Calculations on the (10$\bar{1}$) face of Na2 S4 Sn1 Zr1 [P2/c] with r2SCAN+rVV10 yield a surface energy σ of 0.45 J m⁻².
Calculations on the (101) face of tetragonal Mo$_{5}$Si$_{3}$ with r²SCAN yield a surface energy σ of 2.44 J m⁻².
Calculations on the (111) face of B1 Ir1 Pt1 [Pnma] with r2SCAN+rVV10 yield a surface energy σ of 2.08 J m⁻².
Calculations on the (112) face of Ge3 Hf1 Zr4 [I4/mcm] with r²SCAN yield a surface energy σ of 1.83 J m⁻².
With r2SCAN+rVV10, we obtain for the (11$\bar{2}$2) face of Nb1 O3 Ra1 [P6$_{3}$/mmc] a surface energy σ of 1.46 J m⁻².
With r²SCAN, we obtain for the (21$\bar{3}$1) face of Al7 Ga1 La7 O24 Sr1 [R3] a surface energy σ of 1.60 J m⁻².
With r2SCAN+rVV10, we obtain for the (211) face of Be10 Ge3 Te16 [P$\bar{4}$3n] (remark: may be polar) a surface energy σ of 0.67 J m⁻².
Calculations on the (001) face of N11 Sc7 Ta2 [P4/mmm] with r2SCAN+rVV10 yield a surface energy σ of 1.11 J m⁻².